First-principles data

formula  system  theory  remark  total energy minus that of the bulk rutile (P42/mnm) phase [meV per cation]
free-standing rutile (P42/mnm) TiO2(100) slab with 3 cation layers  before adsorption  one-shot HSE06 on r2SCAN+rVV10 orbitals and geometries  not checked against measurements; these methods wrongly put other TiO2 phases below rutile  494.2